Crystal & Case & Method & Remark & Zr 3d5/2 binding energy (referenced to the vacuum level of the adsorbate-free surface, calibrated to one measured line) [eV] \\
\hline
bare m-ZrO$_2$(-111) surface & surface Zr atom (bonded to 6 O, and to Br of the adsorbate; 1.3 Å below the adsorbate-free surface's top heavy atom; one of 3 alike) beside reacted SiBr4 (split into Br3Si (on O and Zr) and Br (on Zr)), surface coverage 0.75 nm⁻² & r2SCAN ΔSCF on r2SCAN+rVV10 geometries & its lab check passed, but had no case like this; its calibration, in a metal, may not carry over; other products may be lower; less sure for a transition metal in a compound & 186.70 \\